First-principles data

formula & case & theory & QTAIM charge of the reacting O atom in the transition state [e] & QTAIM charge of the reacting Si atom in the transition state [e] & QTAIM charge of the reacting F atom in the transition state [e] \\
\hline
α-cristobalite SiO₂(101) slab with a surface concentration of 4.9 F atoms per nm² & etch step (*O)3SiF + F(g) → (*O)2SiF2 + *O• (F• breaking the Si-O back bond, from the Si side), 1.63 nm² slab cell & r²SCAN+rVV10 & -1.67 & 3.38 & -0.34 \\